First-principles data

At the GGA-PBE level, indium gallium telluride (InGaTe<sub>3</sub>) (R32) (remark: doubtful) shows a near-Fermi-level density of states (DOS, window half-width ≈ 0.2 eV) of 0.079 states/eV per atom.
According to DFT-LDA, D022 TaAl3 (I4/mmm) has a near-Fermi-level density of states (DOS, window half-width ≈ 0.2 eV) of 0.146 states/eV per atom.
According to r²SCAN, V3Re7 (P3m1) has a near-Fermi-level density of states (DOS, window half-width ≈ 0.2 eV) of 1.188 states/eV per atom.
At the DFT-LDA level, zinc-blende SnGe (remark: doubtful) shows a near-Fermi-level density of states (DOS, window half-width ≈ 0.2 eV) of 0.042 states/eV per atom.
According to GGA-PBEsol, hafnium ruthenium silicide (HfRuSi) (F-43m) (cell parameters taken from HfCoSi) has a near-Fermi-level density of states (DOS, window half-width ≈ 0.2 eV) of 1.189 states/eV per atom and a mean magnitude of the group velocity on the Fermi surface of 3.229 10⁵ m/s.
At the PW91 level, a 2D form of Si<sub>3</sub>GeSSe<sub>7</sub> shows a near-Fermi-level density of states (DOS, window half-width ≈ 0.2 eV) of 0.133 states/eV per atom.
At the SCAN level, gold indium antimonide (Au<sub>2</sub>In<sub>3</sub>Sb) (R3m) (biaxially strained by -1.5% in the (0001) plane) shows a near-Fermi-level density of states (DOS, window half-width ≈ 0.2 eV) of 0.337 states/eV per atom.
At the GGA-PBE level, Cu2Zn3O5 (R3m) shows a near-Fermi-level density of states (DOS, window half-width ≈ 0.2 eV) of 0.564 states/eV per atom, a near-E<sub>F</sub> spin polarization of -12.75 % and a maximum site-projected spin moment of 0.202 Bohr magnetons.
According to r²SCAN, In<sub>3</sub>NSb<sub>2</sub> (P3m1) has a near-Fermi-level density of states (DOS, window half-width ≈ 0.2 eV) of 0.222 states/eV per atom.
According to r²SCAN, hafnium vanadium nitride (HfVN<sub>2</sub>) (P4/mmm) has a near-Fermi-level density of states (DOS, window half-width ≈ 0.2 eV) of 0.330 states/eV per atom, a mean magnitude of the group velocity on the Fermi surface of 4.858 10⁵ m/s, a near-E<sub>F</sub> spin polarization of 42.63 % and a maximum site-projected spin moment of 1.886 Bohr magnetons.
According to GGA-PBEsol, Cu<sub>2</sub>SeTe (P-6m2) has a near-Fermi-level density of states (DOS, window half-width ≈ 0.2 eV) of 0.541 states/eV per atom and a mean magnitude of the group velocity on the Fermi surface of 6.849 10⁵ m/s.
At the r²SCAN level, Au<sub>4</sub>CuIn<sub>2</sub>Sn intermetallic (Pmm2) shows a near-Fermi-level density of states (DOS, window half-width ≈ 0.2 eV) of 0.329 states/eV per atom.
At the GGA-PBEsol level, ruthenium cobalt silicide (RuCoSi<sub>2</sub>) (P2<sub>1</sub>) (biaxially strained by -2% in the (001) plane) (remark: doubtful: the average over energy may be far from the value at the Fermi level itself, and can even change the other way) shows a near-Fermi-level density of states (DOS, window half-width ≈ 0.2 eV) of 0.731 states/eV per atom.
According to GGA-PBE, MoAs (molybdenum monoarsenide) (Pnma) (cell parameters taken from FeAs) has a near-Fermi-level density of states (DOS, window half-width ≈ 0.2 eV) of 0.422 states/eV per atom.
According to GGA-PBE, molybdenum hydride (MoH) (P4<sub>2</sub>/mmc) has a near-Fermi-level density of states (DOS, window half-width ≈ 0.2 eV) of 0.560 states/eV per atom and a mean magnitude of the group velocity on the Fermi surface of 4.888 10⁵ m/s.
At the GGA-PBE level, barium lanthanum silicide (BaLaSi<sub>4</sub>) (P2/m) shows a near-Fermi-level density of states (DOS, window half-width ≈ 0.2 eV) of 0.492 states/eV per atom.